DFT results

tetragonal magnesium copper germanide (MgCuGe) in #129 / DFT-r2SCAN / heat of formation -0.19 eV per atom
Ca2Zn15Ga2 in R-3m / DFT-r2SCAN / heat of formation -0.21 eV per atom
orthorhombic intermetallic VMo2 in #63 / DFT-r2SCAN / heat of formation -0.12 eV per atom
monoclinic GaCuI2Br2 in #5 / r2SCAN+rVV10 / heat of formation -0.60 eV per atom
BaSrGaSi in Amm2 / DFT-r2SCAN / heat of formation -0.51 eV per atom
orthorhombic lithium thallium mercury bromide (LiTl2HgBr5) in #36 / r2SCAN+rVV10 / heat of formation -0.98 eV per atom
hexagonal intermetallic Hf6VBi2 in #189 / DFT-r2SCAN / heat of formation -0.15 eV per atom
tetragonal intermetallic TaRh4Zn3 in #123 / DFT-r2SCAN / heat of formation -0.64 eV per atom
monoclinic intermetallic In8Sn3 in #12 / DFT-r2SCAN / heat of formation 0.06 eV per atom
rhombohedral yttrium silver fluoride (YAg3F6) in #167 / DFT-r2SCAN / heat of formation -2.38 eV per atom
monoclinic lithium scandium plutonium sulfide (Li2ScPuS4) in #10 / DFT-r2SCAN / heat of formation -1.94 eV per atom
orthorhombic intermetallic Ta2Ru5Rh in #55 / DFT-r2SCAN / heat of formation -0.28 eV per atom
La8CoRh2 in C2/m / DFT-r2SCAN / heat of formation -0.32 eV per atom
Ce2IrIn8 in P4/mmm / DFT-r2SCAN / heat of formation -0.54 eV per atom
K2ZnPo2 in Ibam / r2SCAN+rVV10 / heat of formation -0.84 eV per atom
monoclinic lead zinc plutonium oxide (Pb2ZnPuO8) in #12 / DFT-r2SCAN / heat of formation -1.58 eV per atom